First-principles data

Within PBEsol, HfSi₂ (C2/c) is found to have a near-Fermi-level density of states (DOS, window half-width ≈ 0.4 eV) of 0.247 states/eV per atom.

A nanosheet of 3R graphite (C) (1 layer) was studied in LDA, where its cleavage energy equals 0.16 J/m².

MgZn₂Se₃ (010) (Imm2) (6.1 Å film) was studied in PBE, where its electron affinity (EA) equals 3.79 eV.

NbW₂Mo₂C₅ (P3m1) was studied in r2SCAN+rVV10, where its near-Fermi-level density of states (DOS, window half-width ≈ 0.4 eV) equals 0.298 states/eV per atom.

Within LDA, NiAl₃ (010) (C2/m) (8.3 Å film) is found to have a work function Φ of 4.34 eV.

When TiO2 (I41/amd) is measured, the band gap is 3.2 eV (anatase, bulk). Within HSEsol, anatase (TiO₂) is found to have a calculated band gap of 3.51 eV.

Within PBEsol, PdAg₂ZnAl₄ (010) (Amm2) (4.5 Å film) is found to have a surface energy per unit area of 1.25 J/m².

Within r2SCAN, TiW₂B₆ (R3̄m) is found to have a near-Fermi-level density of states (DOS, window half-width ≈ 0.4 eV) of 0.366 states/eV per atom.

FeTeS (100) (Pmn2₁) (3.6 Å film) was studied in LAK (remark: doubtful: it includes the strain energy of another functional's geometry), where its surface energy per unit area equals 0.64 J/m².

Within r2SCAN+D3(BJ), a neutral Sb self-interstitial in Sb₄Se₃Te₃ (P1̄) (30-atom cell, from the pure elements) (remark: doubtful: it includes the strain energy of another functional's geometry) is found to have an E_f of 1.98 eV.

Within revPBE, the (100) surface of IrSbTe (Pca21) (12.8 Å film) is found to have an ionization potential of 4.77 eV.

Within PBEsol, Al₄Sb₃As (P4̄3m) is found to have an electron effective mass of 0.17 m_e.

In₂GaN₂As (112̄0) (P3m1) (7.2 Å film) was studied in PBEsol, where its surface energy per unit area equals 0.39 J/m².

NiCu₅ (001) (P2/m) (18.7 Å film) was studied in PBEsol (remark: doubtful: it includes the strain energy of another functional's geometry), where its surface energy per unit area equals 1.70 J/m².

The neutral Ag vacancy (next to 8 Ag and 4 Au) in AuAg₉InSn (P4mm) (24-atom cell, from the pure elements) was studied in PET-OMat-S (machine-learned potential), where its E_f equals 0.63 eV.

Experimentally, CsPbBr3 (orthorhombic perovskite, Pnma) has an ionisation energy of 5.3 eV (polycrystalline film, measured in air, photoelectron spectroscopy in air). Within PBEsol, CsPbBr₃ (100) (I4/mcm) (16.2 Å film) is found to have an ionization potential of 5.77 eV.

zincblende SiGe (110) (11.9 Å film, hydrogen-capped) was studied in HSE06@PBE, where its ionization potential equals 4.83 eV.

Within LDA, TiSnSe₄ (P2/m) (remark: doubtful: it includes the strain energy of another functional's geometry) is found to have an E_f of -0.67 eV atom⁻¹.

Experimentally, GaP0.5As0.5 (alloy, F-43m) has a smallest direct gap of 2.04 eV (polycrystal, 1e+17 carriers per cm³, 300 K, electroreflectance). Within HSE06@PBE, chalcopyrite Ga₂PAs is found to have a calculated E_g^dir of 1.985 eV.

Within vdW-DF-cx, a neutral Sn-on-Si antisite in SnGe4Si (P3m1) (54-atom cell) is found to have a calculated E_LUMO − E_HOMO of 0.000 eV.

A nanosheet of SbBr₃ (R3̄) (3 layers) was studied in PBE+D3(BJ), where its ionization potential equals 6.57 eV.

C at the N position (site 1 of 2) in Ti₂N₂O (Cc) (25% C) was studied in PBEsol, where its net spin magnetic moment per cell equals 0.965 μ_B and its largest on-site spin moment equals 0.255 μ_B.

The neutral Ga vacancy (site 3 of 3) in InGa₃AlN₅ (Cm) (30-atom cell, from the pure elements) was studied in MACE-MPA-0 (machine-learned potential), where its E_f equals 6.59 eV.

Within HSE06@PBE, the (010) surface of InAlGa2P4 (Cm) (4.0 Å film) is found to have a calculated band gap of 2.78 eV.